{"formula": "ordered Rb0.5K0.5Br0.5I0.5", "sg": "P4/mmm", "case": "(110) facet, 6.9 Å thin film", "xc": "MACE-MPA-0 (machine-learned potential)", "specific surface energy [J/m²]": 0.1}
{"formula": "CuAl4", "sg": "I4/mmm", "case": "(110) facet, 8.0 Å thin film", "xc": "PET-MAD-S 1.6 (machine-learned potential)", "specific surface energy [J/m²]": 1.3}